| Formula | System | Method | Remark | Log10 of the uptake rate on hydroxylated Si over that on SiO2 (150 °C) | Log10 of the uptake rate on hydroxylated Si over that on SiO2 (250 °C) | Log10 of the uptake rate on hydroxylated Si over that on SiO2 (350 °C) |
|---|---|---|---|---|---|---|
| Si(100)-(2×1), with one OH and one H on each dimer, and every OH on the same side of the row versus amorphous SiO2 with 4.1 OH per nm² | initial uptake of Mo(CO)6 with no inhibitor, precursor partial pressure 10 Pa | transition-state theory on r2SCAN+rVV10 (no better than guessing on published processes) | this method missed its lab check on sticking probabilities; first steps on ideal surfaces, not a film's selectivity; one patch of a glass that a learned potential made; the slab has a lower form; this approach missed its lab check on selectivity | -5.3 | -4.2 | -3.5 |